First-principles data

formula; symmetry; theory; remark; total magnetic moment per atom [Bohr magnetons per atom]
PdAg7; Fm-3m; DFT-r2SCAN; -; 0.00
Mo3Ni; Pm-3n, No. 223; DFT-r2SCAN; -; 0.00
CdIn2SnAs4; I-42m, No. 121; HSE06+D3; -; 0.00
β-Ca3Al2N4; -; DFT-HSE06; -; 0.00
Nd3Ag4Sn4; Immm; DFT-r2SCAN; 4f moments left out; 0.00
wurtzstannite Cu2HgGeS4; -; DFT-HSE06; -; 0.00
Na5Ca2; R-3m; DFT-PBEsol; -; 0.00
CaCu2SiTe3S; Cm, No. 8; r²SCAN+rVV10; -; 0.00
Ca4ZrN4; P-1, No. 2; DFT-r2SCAN; -; 0.00
CuCd2AlS4; I-4, No. 82; r²SCAN+rVV10; -; 0.00
NaZn3V4O12; R-3, No. 148; r²SCAN+U; -; 0.15
Hg3ZrSe2Cl6; P2_1/c, No. 14; r²SCAN+rVV10; -; 0.00
mariinskite (BeCr2O4); -; r²SCAN+U; -; 0.00
Tb2RhIr; Fm-3m, No. 225; DFT-r2SCAN; 4f moments left out; 0.00
RbSb5S8; Cm, No. 8; r²SCAN+rVV10; -; 0.00
BaZnS2; Pnma, No. 62; HSEsol; -; 0.00
Mn5Ga; Cmmm; DFT-r2SCAN; -; 0.00
ordered Hg0.2Cd0.8Te; R3m, No. 160; DFT-HSE06; -; 0.00
CoBe2; I4/mmm; DFT-r2SCAN; -; 0.00
TaCoB2; Pnma, No. 62; DFT-PBEsol; -; 0.00
Ca2VO3; P-3m1, No. 164; r²SCAN+U; -; 0.00
Mo7B3; P63mc; DFT-r2SCAN; -; 0.00
Cu2GeSeS2; Imm2, No. 44; DFT-r2SCAN; -; 0.00
Ir3Sn5; P21/c; DFT-r2SCAN; -; 0.00
Ti2V2C3; R-3m, No. 166; DFT-r2SCAN; -; 0.00
Cu3Mg2AsO6; R-3c, No. 167; DFT-r2SCAN; -; 0.00
PbVO3; P4mm, No. 99; r²SCAN+U; -; 0.00
PdBi; P21/c; DFT-r2SCAN; -; 0.00
MgZn2As2; P-3m1, No. 164; DFT-HSE06; -; 0.00
YAlCO; P6_3mc, No. 186; r²SCAN+rVV10; -; 0.00
BaNb2O3(PO4)2; R-3c, No. 167; DFT-HSE06; -; 0.00
Sr8AgN4; R-3m, No. 166; r²SCAN+rVV10; -; 0.00